Relaxed structures from a DFT study of H2O adsorbed on Mo(321) precovered with 10.8 F per nm²

They can include metastable forms and reference structures, such as a clean host or a free molecule. Learned potentials proposed many of the starting structures, and made any amorphous part.

A slab (F12H2Mo66O), relaxed in rev-vdW-DF2 with the first 30 atoms held:
81
Lattice="9.9571 0 0 -1.9914 11.1768 0 0 0 25" pbc="T T F"
Mo 0 0 6
Mo 7.966 1.863 6
Mo 5.974 3.726 6
Mo 3.983 5.588 6
Mo 1.991 7.451 6
Mo 0 9.314 6
Mo 2.987 0.532 6.841
Mo 0.996 2.395 6.841
Mo 8.961 4.258 6.841
Mo 6.97 6.121 6.841
Mo 4.978 7.983 6.841
Mo 2.987 9.846 6.841
Mo 5.974 1.065 7.683
Mo 3.983 2.927 7.683
Mo 1.991 4.79 7.683
Mo 0 6.653 7.683
Mo 7.966 8.516 7.683
Mo 5.974 10.379 7.683
Mo 8.961 1.597 8.525
Mo 6.97 3.46 8.525
Mo 4.978 5.322 8.525
Mo 2.987 7.185 8.525
Mo 0.996 9.048 8.525
Mo -0.996 10.911 8.525
Mo 3.983 0.266 9.366
Mo 1.991 2.129 9.366
Mo 0 3.992 9.366
Mo 7.966 5.854 9.366
Mo 5.974 7.717 9.366
Mo 3.983 9.58 9.366
Mo 6.998 0.81 10.218
Mo 5.007 2.671 10.211
Mo 3.009 4.537 10.208
Mo 1.018 6.402 10.216
Mo -0.97 8.264 10.206
Mo 6.991 10.13 10.218
Mo 0.037 1.319 11.074
Mo 8.018 3.173 11.097
Mo 6.024 5.034 11.084
Mo 4.029 6.896 11.09
Mo 2.035 8.766 11.101
Mo 0.044 10.623 11.079
Mo 3.005 1.881 11.841
Mo -0.973 5.62 11.844
Mo 4.99 0.005 11.863
Mo 1.015 3.732 11.862
Mo 6.982 7.461 11.856
Mo 4.995 9.33 11.876
Mo 5.945 2.266 12.746
Mo 3.951 4.142 12.731
Mo 1.954 6.002 12.736
Mo 7.948 9.729 12.697
Mo 7.953 0.403 12.771
Mo -0.036 7.896 12.759
Mo 1.052 1.117 13.512
Mo 9.015 3.049 13.531
Mo 7.001 4.873 13.524
Mo 4.968 6.743 13.495
Mo 3.034 8.601 13.515
Mo 0.978 10.486 13.509
Mo 4.01 1.551 14.333
Mo 2.005 3.429 14.366
Mo 0.002 5.269 14.371
Mo 7.882 7.041 14.368
Mo 6.002 9.026 14.415
Mo 4.003 10.828 14.374
F 5.087 4.973 14.644
F 1.061 8.696 14.637
F 9.095 1.288 14.663
F 7.065 3.1 14.652
F 3.081 6.844 14.672
F -0.263 11.123 15.232
H -1.61 10.375 15.745
F 5.191 0.825 15.875
F 3.207 2.695 15.871
F 1.242 4.597 15.893
F -0.8 6.434 15.894
O 7.446 9.994 15.915
F 6.681 7.619 15.954
F 4.875 9.884 15.976
H 7.518 9.371 16.664

A slab (F12H2Mo66O), relaxed in rev-vdW-DF2 with the first 30 atoms held:
81
Lattice="9.9571 0 0 -1.9914 11.1768 0 0 0 25" pbc="T T F"
Mo 0 0 6
Mo 7.966 1.863 6
Mo 5.974 3.726 6
Mo 3.983 5.588 6
Mo 1.991 7.451 6
Mo 0 9.314 6
Mo 2.987 0.532 6.841
Mo 0.996 2.395 6.841
Mo 8.961 4.258 6.841
Mo 6.97 6.121 6.841
Mo 4.978 7.983 6.841
Mo 2.987 9.846 6.841
Mo 5.974 1.065 7.683
Mo 3.983 2.927 7.683
Mo 1.991 4.79 7.683
Mo 0 6.653 7.683
Mo 7.966 8.516 7.683
Mo 5.974 10.379 7.683
Mo 8.961 1.597 8.525
Mo 6.97 3.46 8.525
Mo 4.978 5.322 8.525
Mo 2.987 7.185 8.525
Mo 0.996 9.048 8.525
Mo -0.996 10.911 8.525
Mo 3.983 0.266 9.366
Mo 1.991 2.129 9.366
Mo 0 3.992 9.366
Mo 7.966 5.854 9.366
Mo 5.974 7.717 9.366
Mo 3.983 9.58 9.366
Mo 6.994 0.812 10.216
Mo 5.002 2.676 10.211
Mo 3.011 4.538 10.212
Mo 1.02 6.402 10.211
Mo -0.97 8.264 10.206
Mo 6.994 10.125 10.213
Mo 0.047 1.304 11.091
Mo 8.011 3.167 11.095
Mo 6.022 5.03 11.094
Mo 4.03 6.892 11.096
Mo 2.041 8.758 11.092
Mo 0.047 10.618 11.093
Mo 4.996 0.016 11.848
Mo 3.004 1.877 11.848
Mo 1.01 3.742 11.847
Mo -0.98 5.601 11.845
Mo 6.981 7.467 11.86
Mo 4.999 9.326 11.863
Mo 7.943 0.398 12.746
Mo 5.943 2.265 12.742
Mo 3.949 4.128 12.742
Mo 1.959 5.991 12.743
Mo -0.034 7.853 12.739
Mo 7.938 9.725 12.733
Mo 1.017 1.169 13.52
Mo 8.989 3.026 13.523
Mo 7.001 4.887 13.52
Mo 5.022 6.735 13.514
Mo 3.003 8.62 13.52
Mo 1.024 10.478 13.525
Mo 3.977 1.518 14.37
Mo 1.988 3.38 14.37
Mo -0.005 5.24 14.373
Mo 8.004 7.131 14.354
Mo 5.932 8.961 14.384
Mo 3.972 10.84 14.373
F 5.056 4.945 14.636
F -0.905 10.565 14.643
F 9.047 1.253 14.662
F 7.056 3.111 14.657
F 3.01 6.839 14.665
F 1.072 8.705 14.666
F 7.398 8.454 15.828
F 5.166 0.803 15.911
F 3.19 2.674 15.904
F 1.21 4.543 15.905
F -0.797 6.385 15.913
F 5.23 10.232 15.893
O 5.067 7.425 16.297
H 4.134 7.379 16.577
H 5.594 7.736 17.055

A slab (F12H2Mo66O), relaxed in rev-vdW-DF2 with the first 30 atoms held:
81
Lattice="9.9571 0 0 -1.9914 11.1768 0 0 0 25" pbc="T T F"
Mo 0 0 6
Mo 7.966 1.863 6
Mo 5.974 3.726 6
Mo 3.983 5.588 6
Mo 1.991 7.451 6
Mo 0 9.314 6
Mo 2.987 0.532 6.841
Mo 0.996 2.395 6.841
Mo 8.961 4.258 6.841
Mo 6.97 6.121 6.841
Mo 4.978 7.983 6.841
Mo 2.987 9.846 6.841
Mo 5.974 1.065 7.683
Mo 3.983 2.927 7.683
Mo 1.991 4.79 7.683
Mo 0 6.653 7.683
Mo 7.966 8.516 7.683
Mo 5.974 10.379 7.683
Mo 8.961 1.597 8.525
Mo 6.97 3.46 8.525
Mo 4.978 5.322 8.525
Mo 2.987 7.185 8.525
Mo 0.996 9.048 8.525
Mo -0.996 10.911 8.525
Mo 3.983 0.266 9.366
Mo 1.991 2.129 9.366
Mo 0 3.992 9.366
Mo 7.966 5.854 9.366
Mo 5.974 7.717 9.366
Mo 3.983 9.58 9.366
Mo 6.986 0.822 10.233
Mo 5.009 2.674 10.212
Mo 3.014 4.542 10.204
Mo 1.027 6.397 10.207
Mo -0.977 8.267 10.206
Mo 6.989 10.129 10.216
Mo 0.044 1.311 11.093
Mo 7.998 3.179 11.095
Mo 6.017 5.044 11.08
Mo 4.033 6.91 11.086
Mo 2.047 8.762 11.084
Mo 0.048 10.626 11.089
Mo -0.976 5.609 11.848
Mo 5 0.023 11.865
Mo 3.006 1.867 11.861
Mo 0.992 3.734 11.85
Mo 6.988 7.463 11.859
Mo 5.003 9.322 11.858
Mo 3.945 4.146 12.674
Mo -0.016 7.877 12.723
Mo 7.926 9.735 12.735
Mo 7.925 0.442 12.771
Mo 5.96 2.328 12.804
Mo 1.969 6.008 12.755
Mo 1.03 1.156 13.52
Mo 9.001 3.032 13.485
Mo 7.017 4.893 13.518
Mo 3.035 8.6 13.539
Mo 0.988 10.456 13.504
Mo 5.053 6.71 13.559
Mo 0.075 5.304 14.318
Mo 8.012 7.189 14.346
Mo 3.955 1.567 14.36
Mo 2.028 3.411 14.354
Mo 5.98 8.996 14.378
Mo 3.92 10.755 14.373
F 9.044 1.255 14.652
F 3.137 6.835 14.676
F 1.111 8.699 14.658
F -0.902 10.562 14.664
O 5.697 2.761 15.227
F 8.052 3.848 15.213
F 5.556 5.326 15.155
H 5.531 3.718 15.469
F -0.7 6.503 15.833
F 4.894 0.424 15.941
H 6.315 2.376 15.883
F 3.069 2.599 15.945
F 1.21 4.532 15.88
F 7.229 8.328 15.886
F 5.214 10.173 15.899

A slab (F12H2Mo66O), relaxed in rev-vdW-DF2 with the first 30 atoms held:
81
Lattice="9.9571 0 0 -1.9914 11.1768 0 0 0 25" pbc="T T F"
Mo 0 0 6
Mo 7.966 1.863 6
Mo 5.974 3.726 6
Mo 3.983 5.588 6
Mo 1.991 7.451 6
Mo 0 9.314 6
Mo 2.987 0.532 6.841
Mo 0.996 2.395 6.841
Mo 8.961 4.258 6.841
Mo 6.97 6.121 6.841
Mo 4.978 7.983 6.841
Mo 2.987 9.846 6.841
Mo 5.974 1.065 7.683
Mo 3.983 2.927 7.683
Mo 1.991 4.79 7.683
Mo 0 6.653 7.683
Mo 7.966 8.516 7.683
Mo 5.974 10.379 7.683
Mo 8.961 1.597 8.525
Mo 6.97 3.46 8.525
Mo 4.978 5.322 8.525
Mo 2.987 7.185 8.525
Mo 0.996 9.048 8.525
Mo -0.996 10.911 8.525
Mo 3.983 0.266 9.366
Mo 1.991 2.129 9.366
Mo 0 3.992 9.366
Mo 7.966 5.854 9.366
Mo 5.974 7.717 9.366
Mo 3.983 9.58 9.366
Mo 6.997 0.812 10.216
Mo 5.005 2.67 10.21
Mo 3.009 4.537 10.211
Mo 1.019 6.402 10.22
Mo -0.966 8.26 10.202
Mo 6.991 10.129 10.214
Mo 0.038 1.321 11.073
Mo 8.018 3.175 11.097
Mo 6.022 5.033 11.087
Mo 4.028 6.896 11.095
Mo 2.037 8.766 11.105
Mo 0.048 10.624 11.076
Mo 3.002 1.881 11.843
Mo 6.986 7.452 11.846
Mo 4.991 0.007 11.863
Mo 1.012 3.73 11.866
Mo -0.975 5.621 11.855
Mo 4.995 9.332 11.872
Mo 5.942 2.268 12.747
Mo 3.946 4.138 12.732
Mo 1.951 6.003 12.743
Mo 7.944 9.73 12.67
Mo 7.955 0.41 12.758
Mo -0.03 7.898 12.759
Mo 1.046 1.109 13.512
Mo 9.01 3.043 13.536
Mo 7 4.858 13.521
Mo 4.987 6.75 13.502
Mo 3.044 8.618 13.534
Mo 0.982 10.491 13.512
Mo 4.016 1.544 14.338
Mo 1.997 3.429 14.367
Mo -0.014 5.272 14.381
Mo 7.885 7.061 14.368
Mo 6.003 9.006 14.375
Mo 4.023 10.835 14.38
F 5.086 4.972 14.636
F 1.063 8.699 14.641
F 9.092 1.269 14.674
F 7.063 3.097 14.665
F 3.077 6.84 14.662
F -0.299 11.119 15.247
O 7.851 9.373 15.742
H -1.419 10.099 15.668
F 5.195 0.815 15.886
F 3.201 2.689 15.87
F 1.235 4.599 15.895
F -0.854 6.386 15.92
F 6.397 7.445 15.86
F 5.144 10.074 15.953
H 7.595 9.255 16.678

A slab (F12H2Mo66O), relaxed in rev-vdW-DF2 with the first 30 atoms held:
81
Lattice="9.9571 0 0 -1.9914 11.1768 0 0 0 25" pbc="T T F"
Mo 0 0 6
Mo 7.966 1.863 6
Mo 5.974 3.726 6
Mo 3.983 5.588 6
Mo 1.991 7.451 6
Mo 0 9.314 6
Mo 2.987 0.532 6.841
Mo 0.996 2.395 6.841
Mo 8.961 4.258 6.841
Mo 6.97 6.121 6.841
Mo 4.978 7.983 6.841
Mo 2.987 9.846 6.841
Mo 5.974 1.065 7.683
Mo 3.983 2.927 7.683
Mo 1.991 4.79 7.683
Mo 0 6.653 7.683
Mo 7.966 8.516 7.683
Mo 5.974 10.379 7.683
Mo 8.961 1.597 8.525
Mo 6.97 3.46 8.525
Mo 4.978 5.322 8.525
Mo 2.987 7.185 8.525
Mo 0.996 9.048 8.525
Mo -0.996 10.911 8.525
Mo 3.983 0.266 9.366
Mo 1.991 2.129 9.366
Mo 0 3.992 9.366
Mo 7.966 5.854 9.366
Mo 5.974 7.717 9.366
Mo 3.983 9.58 9.366
Mo 6.997 0.81 10.22
Mo 5.001 2.666 10.211
Mo 3.015 4.529 10.192
Mo 1.016 6.401 10.207
Mo -0.971 8.263 10.216
Mo 6.99 10.125 10.212
Mo 0.04 1.321 11.114
Mo 8.012 3.165 11.078
Mo 6.031 5.032 11.099
Mo 4.035 6.891 11.062
Mo 2.032 8.771 11.066
Mo 0.045 10.627 11.099
Mo 3.006 1.888 11.845
Mo 4.987 9.326 11.846
Mo 1.005 3.729 11.854
Mo -0.975 5.59 11.881
Mo 6.98 7.463 11.861
Mo 3.002 11.171 11.874
Mo 5.939 2.27 12.738
Mo 3.951 4.172 12.737
Mo 1.98 6.04 12.653
Mo -0.003 7.868 12.748
Mo 7.932 9.728 12.744
Mo 7.932 0.407 12.764
Mo 1.041 1.137 13.525
Mo 7.028 4.891 13.519
Mo 4.966 6.774 13.499
Mo 3.017 8.502 13.505
Mo 1.035 10.503 13.527
Mo 9.063 3.041 13.653
Mo 2.066 3.459 14.326
Mo 3.987 1.538 14.374
Mo 0.001 5.304 14.352
Mo 7.988 7.128 14.373
Mo 5.971 8.972 14.352
Mo 3.981 10.851 14.371
F 9.057 1.177 14.645
F 6.994 3.067 14.585
F 5.061 4.989 14.641
F 1.073 8.735 14.655
F -0.925 10.541 14.659
O 3.382 7.238 15.518
F -0.564 3.676 15.645
F 1.724 5.073 15.682
H 2.779 6.468 15.715
F 5.218 0.849 15.899
F 3.216 2.729 15.891
F -0.739 6.49 15.899
F 7.161 8.261 15.899
F 5.055 9.981 15.932
H 3.594 7.693 16.357
